Simulation summary

With TASK, we obtain for an O vacancy with added 2 H near the interface of amorphous Al2O3 on ZnO(11-20) (0.5 Å into the amorphous Al2O3 from interface 1) (remark: one site in one model; shallow levels aren't counted; the passivant doesn't stay bonded at the defect) a stable charge with the Fermi level at the VBM of ZnO of 4 e and a stable charge with the Fermi level at the CBM of ZnO of 2 e.